DFT results

* 8H-ZnS [P63mc, No. 186]: PBE hole eff. mass (directional harmonic avg.) 0.396 mₑ [experiment: ZnS (phase not stated): hole mass 0.59 m_e]
* moganite (SiO2), +2% uniaxial deformation along [001]: r2SCAN hole eff. mass (directional harmonic avg.) 3.155 mₑ, strain-induced change in total energy 0.573 meV atom⁻¹, uniaxial stress (tension positive) 1.102 GPa
* In1 N3 Sc1 Y1 [C2/m, No. 12], under an applied pressure of 12 GPa: PBEsol hole eff. mass (directional harmonic avg.) 0.543 mₑ
* gamma-Li3PO4: LDA (remark: doubtful) hole eff. mass (directional harmonic avg.) 4.015 mₑ